DFT results

SCAN+rVV10 predicts that Cs4RhO4 in I4/m (remark: not the ground state) has an electron band mass of 2.83 m₀. AM05 predicts that tetragonal AlGa2NP2 in I-4m2 has an electron band mass of 0.15 m₀. optPBE-vdW gives BiGaO3 in R-3 an electron band mass of 0.95 m₀. DFT-PBEsol predicts that orthorhombic AlGa2P3 in C222 has an electron band mass of 0.37 m₀.